Computed values

## otherwise clean Si(001)-2×1, reaction Al(CH3)2* → AlCH3* + CH3* (decomposition of an adsorbed fragment; the group's CH3 moves to a surface Si atom that is three or more bonds from its site, and its Al atom bonds to a surface Si atom that is two bonds from its site) at the two atoms of one dimer (Si-Al(CH3)2 and Si-CH3), 2.36 nm² cell
rev-vdW-DF2//r2SCAN+rVV10 results
remark: r2SCAN+rVV10 missed its lab check on barriers; a state with two lone dangling bonds may have a lower, spin-polarized form; the reference surface relaxed to a lower form
energy barrier: 0.24 eV
reverse activation energy: 0.95 eV

## adsorbate-free GaSb(110), etch step *GaCl + HCl(g) → *GaCl-Cl + H (on 1 Sb) (HCl splitting its H-Cl bond; once the site has reacted with 1 HCl), 1.58 nm² slab model
RPBE//r2SCAN+rVV10 results
remark: not checked against measurements; a higher saddle may lie on the way; the saddle covers only a later part of the step
activation barrier relative to the adsorbed reactants: 0.29 eV
transition-state energy relative to the separated reactants: 0.20 eV

## GeS2 in the amorphous state, reaction S-S + NH3 → S-NH2 + H-S of one molecule with one S-S bond, one 2.06 Å bond taken as representative, with the attacked S bonded to 1 S and 1 Ge and the leaving S bonded to 1 S and 1 Ge at an angle of 94° to the bond
r2SCAN on r2SCAN+rVV10 geometries results
remark: barely checked against measurements; a learned potential made the glass; other bonds change too; probably about 0.2 eV too low, to judge by coupled cluster on molecules; the highest of 2 saddles; includes the molecule's move from another atom, where it may react more easily
ETS − E(lowest state of the molecule beside the bond): 2.16 eV

## Ge(111) with a full layer of H, one on each top Ge atom, etch step (*Ge)GeCl3 + Cl(g) → *Ge• + GeCl4(g) (Cl• breaking the last Ge-Ge back bond), A = 1.25 nm² per surface cell
r2SCAN+rVV10 results
remark: this method missed its lab check on barriers; a barrierless path may exist; any barrier to the etchant's arrival is left out; its electronic state is in doubt; semilocal DFT tends to lower or remove radicals' barriers; the saddle covers only a later part of the step
activation energy from the initial state: 0.27 eV
effective barrier including desorption, defined as the largest rise from any state to a later state: 0.44 eV